Computed values

1. Cs₄Tc₆Se₁₃ [C2/c, no. 15]: r2SCAN+rVV10 energy spacing of the two uppermost valence bands 0.07 eV
2. C6H14Cl6N2Pt [R-3m]: r2SCAN+rVV10 energy spacing of the two uppermost valence bands 0.00 eV
3. C23H38N2O [C2]: r2SCAN+rVV10 energy spacing of the two uppermost valence bands 0.71 eV
4. RbSnClF₂ [Cm, no. 8]: r2SCAN+rVV10 energy spacing of the two uppermost valence bands 1.69 eV
5. 3C-SiC [F-43m]: r2SCAN energy spacing of the two uppermost valence bands 0.00 eV
6. Mg5O4(OH)2 [P-3m1]: r2SCAN+rVV10 energy spacing of the two uppermost valence bands 0.00 eV
7. C₃₀H₃₄O₈ [C2, no. 5]: r2SCAN+rVV10 energy spacing of the two uppermost valence bands 0.02 eV
8. TlBaSCl [R3m, no. 160]: r2SCAN+rVV10 energy spacing of the two uppermost valence bands 0.57 eV
9. Ag₂GaAlS₄ [I4̄, no. 82]: r2SCAN energy spacing of the two uppermost valence bands 0.22 eV
10. CsPrP₄O₁₂ [P2₁, no. 4]: r2SCAN energy spacing of the two uppermost valence bands 0.00 eV
11. Tl₂TiCl₂F₄ [C2/m, no. 12]: r2SCAN energy spacing of the two uppermost valence bands 0.32 eV
12. BaBeTh2N4 [Cmcm]: r2SCAN energy spacing of the two uppermost valence bands 0.00 eV
13. CaGaAlSe₄ [P4/nbm, no. 125]: r2SCAN+rVV10 energy spacing of the two uppermost valence bands 0.07 eV
14. LiZnInF₆ [P4₂nm, no. 102]: r2SCAN energy spacing of the two uppermost valence bands 0.00 eV
15. Ca₃Bi₂Te₆ [R3̄m, no. 166]: r2SCAN+rVV10 energy spacing of the two uppermost valence bands 0.45 eV
16. RbTmZnTe₃ [Cmcm, no. 63]: r2SCAN+rVV10 energy spacing of the two uppermost valence bands 0.11 eV
17. KV2SbO8 [Pnma]: r2SCAN energy spacing of the two uppermost valence bands 0.00 eV
18. HoTm₂YN₄ [P2/m, no. 10]: r2SCAN energy spacing of the two uppermost valence bands 0.00 eV
19. Ca₂AuP [Fm3̄m, no. 225]: r2SCAN energy spacing of the two uppermost valence bands 1.36 eV
20. RbAgTe [P6₃/mmc, no. 194]: r2SCAN+rVV10 energy spacing of the two uppermost valence bands 0.00 eV
21. C5H6AgClN4O6 [P-1]: r2SCAN+rVV10 energy spacing of the two uppermost valence bands 0.54 eV
22. Cs₄K₃NaBr₈ [R3̄m, no. 166]: r2SCAN+rVV10 energy spacing of the two uppermost valence bands 0.00 eV
23. (NH4)4HgBr6 [P4/mnc]: r2SCAN+rVV10 energy spacing of the two uppermost valence bands 0.00 eV
24. CdThBr6 [R-3]: r2SCAN+rVV10 energy spacing of the two uppermost valence bands 0.00 eV